According to DFT (PBEsol), the point defect B(C) (site 4 of 6) in C8NbTa4V3 [#25] (1/16 substitution) has a DOS within ~0.4 eV of E_F of 0.418 states/eV per atom.
According to HSE06 hybrid DFT, a neutral Zr interstitial in LiZrMn2Se6 [P-3m1] (30-atom cell) has a DOS within ~0.4 eV of E_F of 0.285 states/eV per atom, a spin polarization P close to the Fermi level of 74.77 %, a M_tot per cell of 24.2 μ_B and a largest atomic spin magnetic moment of 4.379 μ_B.
According to r2SCAN+D3(BJ), the point defect S(Se) in 2H-NbSe2 [#194] (1/16 substitution) (remark: doubtful: the cells may differ in a second way, such as a distortion that only some of them made, so their differences needn't come from the stated change) has a DOS within ~0.4 eV of E_F of 0.647 states/eV per atom.
At the HSE12s level, MgPt2Sn3Sr2 [#8] shows a DOS within ~0.4 eV of E_F of 0.330 states/eV per atom.
At the DFT (PBEsol) level, a vanadium-on-titanium substitution (site 1 of 2) in Ni13Ti3 [#187] (11.1% V doping) shows a DOS within ~0.4 eV of E_F of 1.072 states/eV per atom, a spin polarization P close to the Fermi level of -19.12 % and a largest atomic spin magnetic moment of 0.552 μ_B.
At the rVV10 level, Hf2S10TiV2 [#164] shows a DOS within ~0.4 eV of E_F of 0.400 states/eV per atom, a spin polarization P close to the Fermi level of 66.99 % and a largest atomic spin magnetic moment of 1.105 μ_B.
At the rev-vdW-DF2 level, Ba8Pd3P [R-3m] shows a DOS within ~0.4 eV of E_F of 0.741 states/eV per atom.
According to PBEsol+U, P substituting for N (site 3 of 3) in WMo4N5 [P-6m2] (1 in 20) has a DOS within ~0.4 eV of E_F of 0.535 states/eV per atom.
According to r2SCAN meta-GGA, Co9Se8 [I4/mmm] has a DOS within ~0.4 eV of E_F of 0.535 states/eV per atom.
According to N12, the point defect Si(Ge) in GaGeV4 [#123] (1/4 substitution) has a DOS within ~0.4 eV of E_F of 0.808 states/eV per atom.
According to WC, the point defect Pb(Nb) (12-fold site) in Nb5Te4 [#87] (1/15 substitution) has a DOS within ~0.4 eV of E_F of 0.619 states/eV per atom.
At the rVV10 level, the point defect Li(i)× in Pt2Se5Ta2Te3 [#156] (36-atom supercell) shows a DOS within ~0.4 eV of E_F of 0.453 states/eV per atom.
According to DFT (PBEsol), the point defect V(Cu)× in CuGa2InO4 [#12] (32-atom supercell) has a DOS within ~0.4 eV of E_F of 0.125 states/eV per atom.
According to rev-vdW-DF2, Hf2ZrTaS8 [C2/m] has a DOS within ~0.4 eV of E_F of 0.309 states/eV per atom.
At the r2SCAN meta-GGA level, Al8IrRh2 [#1] shows a DOS within ~0.4 eV of E_F of 0.315 states/eV per atom.
At the DFT-LDA level, Pd4Yb3 [#148] shows a DOS within ~0.4 eV of E_F of 0.368 states/eV per atom.
According to vdW-DF3-opt2, the point defect Fe(Si) in SiTa2 [#140] (1/8 substitution) has a DOS within ~0.4 eV of E_F of 0.597 states/eV per atom.
According to SG4, AlTa6Ti8 [#148] has a DOS within ~0.4 eV of E_F of 1.291 states/eV per atom.
At the r2SCAN meta-GGA level, the point defect V(W)× (site 4 of 4) in Mo7W5 [#10] (24-atom supercell) shows a DOS within ~0.4 eV of E_F of 0.543 states/eV per atom.
At the N12 level, the point defect Zn(Cu) in AgCu2O4 [#15] (1/8 substitution) shows a DOS within ~0.4 eV of E_F of 0.404 states/eV per atom.
According to DFT-LDA, Cd4SSe3 [C2/m] (remark: doubtful) has a DOS within ~0.4 eV of E_F of 0.325 states/eV per atom.
According to rev-vdW-DF2, SSeTa4 [#74] has a DOS within ~0.4 eV of E_F of 0.579 states/eV per atom and an energy relative to the composition-weighted average of Ta2Se and Ta2S in their P4/nmm forms of 4.360 meV atom⁻¹.
At the r2SCAN+rVV10 level, the point defect As(Ni) in BNi [#63] (1/12 substitution) shows a DOS within ~0.4 eV of E_F of 0.389 states/eV per atom.
At the DFT (PBEsol) level, the point defect H(i)× in Mg2MnPd3 [#164] (36-atom supercell) (remark: not the ground state) shows a DOS within ~0.4 eV of E_F of 0.437 states/eV per atom, a spin polarization P close to the Fermi level of -23.65 %, a M_tot per cell of 25.84 μ_B and a largest atomic spin magnetic moment of 3.943 μ_B.
At the OFR2 level, the point defect Sc(Yb) in inverse perovskite OPbYb3 (4.17% Sc doping) (remark: doubtful) shows a DOS within ~0.4 eV of E_F of 0.132 states/eV per atom.
According to DFT (PBEsol), a neutral Li interstitial in Ba6Os2N6O [R-3] (30-atom cell) (remark: doubtful) has a DOS within ~0.4 eV of E_F of 0.528 states/eV per atom and a M_tot per cell of 1.803 μ_B.
According to HSE06 hybrid DFT, a neutral N interstitial in Sc5RuNi2 [I4/mcm] (32-atom cell) has a DOS within ~0.4 eV of E_F of 0.592 states/eV per atom.
According to HISS, Co5Pd2Pt3 [#123] has a DOS within ~0.4 eV of E_F of 0.365 states/eV per atom, a spin polarization P close to the Fermi level of -46.15 % and a largest atomic spin magnetic moment of 2.493 μ_B.
According to HSE06 hybrid DFT, the point defect Cd(Cu) in Cr3Cu2S8Ta [#10] (1/4 substitution) (remark: not the ground state) has a DOS within ~0.4 eV of E_F of 0.034 states/eV per atom, a spin polarization P close to the Fermi level of -95.14 %, a M_tot per cell of 17 μ_B and a largest atomic spin magnetic moment of 2.970 μ_B.
At the DFT (PBEsol) level, Ti4Mo2NiRh [P4/mmm] shows a DOS within ~0.4 eV of E_F of 0.643 states/eV per atom and an energy relative to the composition-weighted average of Ti2MoNi and Ti2MoRh in their Fm-3m forms of -5.454 meV atom⁻¹.
According to DFT (PBEsol), a neutral Fe vacancy in Fe4Pt3Pd [P4/mmm] (32-atom cell) has a DOS within ~0.4 eV of E_F of 0.823 states/eV per atom, a spin polarization P close to the Fermi level of -34.99 %, a M_tot per cell of 48.99 μ_B and a largest atomic spin magnetic moment of 3.018 μ_B.
According to r2SCAN meta-GGA, the point defect Ga(B) in B2CuRh5Sc2 [#127] (1/8 substitution) has a DOS within ~0.4 eV of E_F of 0.477 states/eV per atom.